MnZrGe₂ (P4/nmm, no. 129), Mn-site vanadium, on 1 of 8 sublattice sites | PBEsol (remark: doubtful) | electronic density of states near the Fermi level (within about 0.4 eV): 0.486 states/eV per atom | spin polarization P close to the Fermi level: 13.52 % | cell spin magnetic moment: 13.13 μ_B | largest on-site spin moment: 2.181 μ_B
Pt₂BaP₂ (I4/mmm, no. 139), v_Ba×, 25-atom host supercell | r²SCAN-L | electronic density of states near the Fermi level (within about 0.4 eV): 0.337 states/eV per atom
Cu₂Ag₃ (I4/mmm, no. 139), Li_Cu, on 1 of 10 sublattice sites | HISS (remark: doubtful) | electronic density of states near the Fermi level (within about 0.4 eV): 0.191 states/eV per atom
B8 aluminum monophosphide, Si_P, doped with 2.78% silicon | r²SCAN | electronic density of states near the Fermi level (within about 0.4 eV): 0.172 states/eV per atom
ZnIr₂Sr (R3̄m, no. 166), Pt_Ir, on 1 of 16 sublattice sites | HSE06 | electronic density of states near the Fermi level (within about 0.4 eV): 0.424 states/eV per atom
Sn₃In₃Au₄ (P3m1, no. 156), Pt_Au (site 4 of 4), doped with 25% platinum | HSE06 | electronic density of states near the Fermi level (within about 0.4 eV): 0.295 states/eV per atom
Ti₂Sr₃O₆ (I4/mmm, no. 139), N_O (next to 1 Ti), doped with 3.33% nitrogen | r²SCAN | electronic density of states near the Fermi level (within about 0.4 eV): 0.313 states/eV per atom
Nb₃CoS₆ (P6₃22, no. 182), Sn_Nb (site 1 of 2), on 1 of 12 sublattice sites | r²SCAN (remark: doubtful: a missing or small moment may come from starting with too little spin, or none) | electronic density of states near the Fermi level (within about 0.4 eV): 0.463 states/eV per atom